Simulation summary

We ran PBE0-D3(BJ)/SMD//B3LYP-D4 on HF-assisted hydrolysis of the Si–N bond in the silicon nitride cluster model Si(OH)3-NH2 in aqueous solution (3 additional explicit waters, etchant concentration 1 mol/L, associative mechanism, alternative to the lowest-energy path located) (remark: this method missed its lab check; ωB97M-V's Si-N barriers are far below those from measured etch rates) and found that its Gibbs energy barrier at 25 °C (largest rise from the reactants or any minimum reached first) is 21.3 kJ/mol.
We ran PBE0-D3(BJ)/SMD//B3LYP-D4 on the aqueous cleavage of the Si-O bond of Si(OH)F2-OH by two HF (extra explicit H2O: 3, etchant: 1 mol/L, preassociated, mechanism: associative, path: alternative to lowest found) (remark: this method missed its lab check) and found that its Gibbs energy barrier at 25 °C (largest rise from the reactants or any minimum reached first) is 42.5 kJ/mol.
We ran LAK on r²SCAN geometries on an O atom (bonded to 3 Ga at 1.87 to 2.03 Å) in non-crystalline In-Ga oxide of metal composition In:Ga = 1:5 (defect-free, melt-quenched sample 5) (remark: such values missed their lab check; a learned potential made the glass) and found that its quadrupole coupling C_Q of ¹⁷O is 5.07 MHz.
We ran HSE06 on r²SCAN geometries on a Ga atom (neighbours O at 1.85, 1.85 and 1.88 Å; nearest metal Ga at 2.78 Å; 1.86 Å from the defect) with the most spin in its sphere at an O vacancy holding one H (charge 0; as H on metal; the missing O was bonded to 1 Ga and 2 Zn; nearest metals Zn at 1.8 Å, Ga at 1.9 Å, Zn at 2.0 Å, Zn at 2.7 Å and Zn at 3.3 Å) in amorphous InGaZnO4 (remark: not checked against measurements; a learned potential made the glass; it may ionize in a larger cell; this method's Ga and In couplings were 30 to 70% too small in two measured radicals; the isotropic part lacks core polarization; this form is never the stable one in HSE06) and found that its isotropic ⁶⁹Ga hyperfine coupling is 2549 MHz, its principal ⁶⁹Ga hyperfine value (smallest in size) is 2470 MHz, its principal ⁶⁹Ga hyperfine value (middle in size) is 2471 MHz and its principal ⁶⁹Ga hyperfine value (largest in size) is 2707 MHz.
When a Zn atom (with a share of the trapped electrons; neighbours O at 1.94 and 2.06 Å; nearest metal Zn at 2.43 Å; 2.04 Å from the defect) at interstitial H (charge -1; as a hydroxyl; nearest metals Zn at 2.0 Å, Zn at 2.3 Å, Zn at 2.5 Å, Zn at 2.5 Å and Zn at 2.8 Å) in amorphous In-Zn oxide (In:Zn = 1:5) is calculated with DFT (r2SCAN) (remark: such values missed their lab check; a learned potential made the glass; it may ionize in a larger cell; metals trap two of the electrons, and in HSE06 such forms are almost never as stable as charge +1), the quadrupole coupling C_Q of ⁶⁷Zn is 40.7 MHz and the field-gradient asymmetry η is 0.81.
We ran HSE06 ΔSCF on r²SCAN+rVV10 geometries on a Ti atom (in Br2Ti; bonded to 2 Br, and to 2 O of the surface) of the adsorbed product of the step O-H* + O-TiBr3* → (O)2TiBr2* + HBr (earlier: TiBr4 binds at O-H and loses Br as HBr) on amorphous SiO2 surface with OH at an areal density of 4.1 nm⁻² (adsorbed at an areal density of 0.69/nm²) (remark: its lab check passed, but had no case like this; one small patch, and a learned potential made the glass; the surface is metastable, as it has a lower form; its calibration, in a metal, may not carry over; the product may have lower forms; less sure for a transition metal in a compound) and found that its core-level Ti 2p3/2 binding energy (from the vacuum level of the adsorbate-free surface, calibrated to one measured line) is 463.83 eV.
We ran RPBE on r²SCAN geometries on rhodium incorporated on the tantalum sublattice in tantalum disilicide in No. 180 (remark: not checked against measurements) and found that its solution energy (against bulk Rh and bulk Ta) is 0.89 eV.
When the reaction N-Zr(NEtMe)3* + N2H4 → N-Zr(NEtMe)2(NHNH2)* + HNEtMe (co-reactant's ligand exchange; following N-H* + Zr(NEtMe)4 → N-Zr(NEtMe)3* + HNEtMe; the grafted Zr is bonded to one NH and one NH2 of the surface) on β-Si3N4(0001) slab with 6.0 NH2 and 6.0 NH surface sites per nm² (computational cell spanning 1.50 nm^2) is calculated with rev-vdW-DF2//r²SCAN+rVV10 (remark: not checked against measurements; includes a rearrangement of the surface), the adsorption energy before reaction (negative if bound) is -0.77 eV.
We ran TASK on r²SCAN geometries on Zn-doped Si3Ge (P-4m2, 6.25% of Ge sites substituted, 7.5×10²⁰ cm⁻³) (ordered alloy, neutral dopants in a periodic supercell, undoped r2SCAN lattice parameters, without SOC) (remark: the same calculation in HSE06 missed its lab check) and found that its optical effective mass (undoped host with as many holes in rigid bands) is 0.344 m_e and its unscreened plasma energy (undoped host with as many holes in rigid bands) is 2.46 eV.
When a C atom (in a molecule with no bond to the surface; bonded to 2 O and C) of intact adsorbed EtCOOH on hydroxylated α-Al2O3(0001), with 15.3 bridging OH per nm² (coverage 0.73 per nm²) is calculated with HSE06 ΔSCF on r²SCAN+rVV10 geometries (remark: not checked against measurements; less sure, as electrons probably drifted into a level that the hole pulls down), the core-level C 1s binding-energy shift (relative to C bonded to 2 O and C in gaseous EtCOOH) is -1.48 eV.
When K on Ga's site in β-Ga2O3 in C2/m (charge +2, spin 2, on the Ga site with 4 O at a mean 1.84 Å, about C1 symmetry, nucleus: K with 5 O at 2.23 to 3.12 Å, part of the defect, 2.23 Å from the atom with the most spin) is calculated with hybrid DFT (HSE06) (remark: a lower, rearranged state exists; the ground state is unsure; the isotropic part lacks core polarization), the isotropic ³⁹K hyperfine coupling a is 12.4 MHz and the axial ³⁹K hyperfine coupling b (A∥ = a + 2b) is -1.32 MHz.
We ran hybrid DFT (HSE06) on a substitutional aluminum atom neighboring a substitutional aluminum atom in diamond-cubic germanium in No. 227 (net magnetization 0 μB (q = 0), 1 μB (q = -1)) (remark: the pair isn't bound at some charges; one charge would lose its carrier to a band; such barriers missed their lab check, and real ones can be far lower) and found that its classical capture barrier from the configuration-coordinate curves (hole capture at charge -1) is 0.02 eV.
When P on Si's site with added H near the interface of HfO2/SiO2 on Si(001) (interface 1 (SiO2 on the upper Si(001) face), 7.2 Å into the Si) is calculated with hybrid DFT (HSE06) (remark: one site in one model; the passivant doesn't stay bonded at the defect), the net spin moment (charge state +2) is 0.00 μB.
When the aqueous cleavage of the Si-O bond of SiF3-OSi(OH)3 (a cluster model of SiO2) by water (helped by F⁻) (3 further explicit waters, etchant at 1 mol/L, associative path) is calculated with LC-ωPBE-D3(BJ)/SMD//B3LYP-D4 (remark: this method missed its lab check; in ωB97M-V/SMD it lies below a neighboring minimum, so is no barrier from that side), the Gibbs energy of the fourth transition state relative to the separated reactants (Si-O breaks, 25 °C) is 11.3 kJ/mol.
When hydrogen in an interstitial position neighboring hydrogen in an interstitial position in zirconium orthosilicate in No. 141 (charge -1, spin 1/2, about C1 symmetry, nucleus: Zr with 8 O at 2.19 to 2.33 Å and 1 H at 2.31 Å, with the most spin) is calculated with PBEsol on HSE06 geometries (remark: this charge is never the stable one), the net spin on the atom (in its Voronoi cell) is 0.403 electrons.
We ran RPBE on Zr at the coincidence boundary between Mo (110) and TiN (001) (1 solute per 0.84 nm², 12:10 surface unit cell match, twist angle 26.2°, TiN strain -1.9% and -4.1%) (remark: the same calculation in r2SCAN missed its lab check; an idealized interface, with no sites tried inside the TiN; the fracture surfaces are metastable) and found that its Rice-Wang change in the work of separation per solute atom (negative if embrittling) (solute on the TiN fracture surface) is 3.75 eV.
When the reaction C2H5* + H* → C2H6(g) (recombinative desorption) at two bonded surface atoms (In-C2H5 and P-H) on otherwise clean InP(111)A-2×2 (1.80 nm² simulation cell) is calculated with rev-vdW-DF2//r²SCAN+rVV10 (remark: not checked against measurements), the reaction energy (to the separated products) is -0.40 eV, the reaction energy (to the adsorbed products, before desorption) is -0.59 eV and the desorption energy of the gaseous product is 0.19 eV.
When interstitial H near the interface of GeO2 on Ge(111) (1.2 Å into the amorphous GeO2 from interface 1, bonded to 1 O at charge +1, bonded to 1 O at charge -1) is calculated with HISS (remark: one site in one model; shallow levels aren't counted; the H stays a proton, with its electrons on the stack's own atoms), the stable charge with the Fermi level at the VBM of Ge is 1 e and the stable charge with the Fermi level at the CBM of Ge is -1 e.
We ran hybrid DFT (HSE06) on gallium incorporated on the silicon sublattice neighboring fluorine in an interstitial position in 4H-silicon carbide (4H polytype, charge -1, spin 1/2, on the hexagonal site of Si, about C1 symmetry, nucleus: Si with 4 C at 1.83 to 1.89 Å, 1.83 Å from the atom with the most spin, mean of 2 alike) (remark: this charge is never the stable one; the isotropic part lacks core polarization) and found that its isotropic ²⁹Si hyperfine coupling a is 29.6 MHz and its axial ²⁹Si hyperfine coupling b (A∥ = a + 2b) is -0.98 MHz.
We ran r²SCAN+rVV10 on one NO molecule in a-TiSi2O6 (lowest-energy interstitial site of one cell, centre 2.92 Å from the nearest pristine host atom, shortest contact with the host N···O 2.69 Å, static configuration) (remark: a learned potential made the glass; the search can miss sites where the gas takes an electron or reacts) and found that its harmonic wavenumber of the guest with the glass held still (highest mode) is 1970 cm-1, its harmonic wavenumber of the guest with the glass held still (2nd highest mode) is 180 cm-1, its harmonic wavenumber of the guest with the glass held still (3rd highest mode) is 110 cm-1, its harmonic wavenumber of the guest with the glass held still (4th highest mode) is 100 cm-1, its harmonic wavenumber of the guest with the glass held still (5th highest mode) is 80 cm-1 and its harmonic wavenumber of the guest with the glass held still (6th highest mode) is 50 cm-1.
We ran DFT (r2SCAN) on a Ga atom (neighbours O at 1.83, 1.85, 1.90 and 1.91 Å; nearest metal Zn at 2.93 Å) in amorphous In-Ga-Zn oxide (In:Ga:Zn = 1:3:6) (defect-free, quenched sample 5) (remark: not checked against measurements; a learned potential made the glass) and found that its initial-state Ga 1s binding-energy shift (relative to its element's mean in the defect-free film) is 0.08 eV.
We ran DFT (PBEsol) on RuSi in Pm-3m (under a constant hydrostatic pressure of 4 GPa, in tension along [111], other stresses relaxed, stress and strain counted from the hydrostatic state) and found that its true tensile stress (at 1% tensile strain) is 2.28 GPa, its true tensile stress (at 2.5% tensile strain) is 5.78 GPa, its true tensile stress (at 5% tensile strain) is 10.9 GPa and its true tensile stress (at 7.5% tensile strain) is 15.0 GPa.
We ran DFT (r2SCAN) on the 11 O atoms (those within 4 Å of the defect) at an O vacancy (charge +2; the missing O was bonded to 2 Ga and 1 Zn; nearest metals Ga at 1.8 Å, Zn at 2.4 Å, Ga at 2.5 Å, Ga at 3.2 Å and Ga at 3.5 Å) in amorphous Ga-Zn oxide (Ga:Zn = 5:1) (remark: not checked against measurements; a learned potential made the glass; without the cell's charged background, about 0.2 eV higher per unit of positive charge) and found that its mean initial-state O 1s binding-energy shift (relative to the same atoms without the defect) is 0.21 eV.
When the CCHCHCHCC + O → CCCHCHCC + OH reaction with all species adsorbed on Rh(100) is calculated with RPBE//rev-vdW-DF2, the activation barrier from the separately adsorbed reactants is 1.54 eV.
We ran ωB97M-V//r²SCAN+rVV10 on the etch step *OH + *OH → *O + H2O(g) (H2O forming from OH and a neighbouring OH; once the site has reacted with 2 HBr) on unmodified (001) face of monoclinic-phase ZrO2 (in-plane supercell area: 1.07 nm2) (remark: not checked against measurements; the product is barely a minimum; the surface is metastable, as it has a lower form) and found that its desorption energy of the gaseous product is 1.22 eV.
When polar orthorhombic (Pca21) HfO2 with Y on 6.25% of the cation sites and compensating vacancies on 1.56% of the O sites (clamped to the polar phase's (001) plane at -3% biaxial strain, in its own lowest orientation, one quasi-random Hf30Y2O63 cell) is calculated with DFT (r2SCAN) (remark: not checked against measurements), the computed band gap (counting any defect levels) is 4.0 eV.
When antipolar orthorhombic (Pbca) HfO2 with In on 6.25% of the cation sites and compensating vacancies on 1.56% of the O sites (clamped to the polar phase's (001) plane at -2% biaxial strain, in its own lowest orientation, one quasi-random Hf30In2O63 cell) is calculated with r²SCAN+rVV10, the mean Bader charge of In is 2.01 e, the mean Bader charge of Hf is 2.72 e and the mean Bader charge of O is -1.36 e.
When one F atom captured by the C monovacancy in Ti2AlC in No. 194 (F coordination: 6 Ti, incl. E_f(V_C) vs. elemental C, F source: HF, H2 released) is calculated with DFT (r2SCAN) (remark: not checked against measurements), the solution energy (without zero-point energy) is 1.56 eV and the solution energy (with zero-point energy) is 1.51 eV.
We ran DFT (r2SCAN) on a Ga atom (bonded to 4 O; 3.83 Å from the defect) at an O vacancy holding one H (charge +1; as H on metal; the missing O was bonded to 1 In and 2 Ga; nearest metals Ga at 1.9 Å, In at 2.3 Å, Ga at 2.8 Å, In at 3.5 Å and In at 3.6 Å) in amorphous In-Ga oxide (In:Ga = 1:1) (remark: such values missed their lab check; a learned potential made the glass) and found that its quadrupole coupling C_Q of ⁷¹Ga is 22.4 MHz and its field-gradient asymmetry η is 0.25.
When a Zn atom (bonded to 4 O; 1.94 Å from the defect) at an O vacancy (charge +2; the missing O was bonded to 1 In and 2 Zn; nearest metals Zn at 1.9 Å, Zn at 2.2 Å, Zn at 2.6 Å, In at 3.0 Å and In at 3.4 Å) in a-InGaZnO (In:Ga:Zn = 1:1:4) is calculated with DFT (r2SCAN) (remark: such values missed their lab check; a learned potential made the glass), the quadrupole coupling C_Q of ⁶⁷Zn is 44.3 MHz and the field-gradient asymmetry η is 0.40.
We ran DFT (r2SCAN) on Nb on Ti's site in tetragonal SrTiO3 in I4/mcm (charge +1) (remark: such values missed their lab check, which had only other elements) and found that its initial-state Sr 3d binding-energy shift from the perfect crystal (mean over 8 atoms 3.4 Å from the defect's centre) is 0.03 eV and its initial-state Ti 2p binding-energy shift from the perfect crystal (one atom 3.9 Å from the defect's centre) is 0.02 eV.
We ran DLPNO-CCSD(T)/CBS//B3LYP-D4 plus ωB97M-V/SMD solvation on Si–H bond cleavage in Si(OH)3-H by NH2O⁻ in aqueous solution (1 M etchant, 3 more waters treated explicitly, associative channel) (remark: this method missed its lab check; in ωB97M-V/SMD it lies below a neighboring minimum, so is no barrier from that side) and found that its Gibbs energy of the third transition state relative to the separated reactants (H transfer, 25 °C) is 19.8 kJ/mol.